DFT results

Calculations on tin replacing germanium in ordered Ge₀.₂Si₀.₈ in I4₁/amd (substitution level 1/10) with HSE06 (remark: doubtful: it includes the strain energy of another functional's geometry) yield a substitution energy of 0.57 eV.